Computed values

At the DFT-r2SCAN level, the O-vacancy pair (O<sub>i</sub>–V<sub>Al</sub>) in AlAu [P2<sub>1</sub>/m, #11] (Al vacancy at Wyckoff 2e, nearest Au neighbor at 2.61 Å, β = 92°) (remark: not checked against measurements; a lower pair with a displaced host atom isn't counted; only metastable, as the same atoms are lower as a pair) shows a formation energy above that of the most favorable O site, at the Au-rich extreme where the formation energy of a native defect falls to zero of 1.25 eV, a formation energy above that of the most favorable O site, at the Al-rich extreme where the formation energy of a native defect falls to zero of 3.18 eV and an E<sub>f</sub> − E<sub>f</sub>,min for O sites at mid-range chemical potentials of 2.21 eV.